DFT results

amorphous HfO2 with 6.7 F/nm², ligand transfer F* + Ga(NMe2)3 → NMe2* + GaF(NMe2)2, which hands NMe2 to a top Hf atom (originally bonded to 5 F and 1 O), 1.19 nm² cell by r2SCAN+rVV10 (remark: one patch of a glass that a learned potential made; the surface is metastable, as it has a lower form) → nitrogen-hafnium distance in the transition-state geometry, for the bond that forms 2.12 Å, gallium-fluorine distance in the transition-state geometry, for the bond that forms 1.85 Å, gallium-nitrogen distance in the transition-state geometry, for the bond that breaks 2.91 Å, fluorine-hafnium distance in the transition-state geometry, for the bond that breaks 2.14 Å, lower bound on the imaginary-mode wavenumber of the transition state 81 1/cm